First-principles data

At the DFT (r2SCAN) level, tantalum nitride (P-6m2) (WC-type phase, compressed in the [10-10] direction under uniaxial stress conditions) shows a small-strain Young's modulus of 595 GPa.